Computed values

rev-vdW-DF2 gives the reaction WOCl4* → WCl4* + O* on Si-terminated tetragonal WSi2(112) precovered with 7.2 H per nm² (1.24 nm² cell) (remark: the layer rearranges into a higher form than its reference, and a lower one may exist; DFT didn't follow the whole path) a length of the breaking W-O bond in the transition state of 2.20 angstrom, a magnitude of the imaginary vibrational wavenumber at the saddle point, slab kept rigid of 81 cm-1, a q_Bader(ads) at the TS of -1.58 e and a ZPE correction to the forward barrier of -0.02 eV.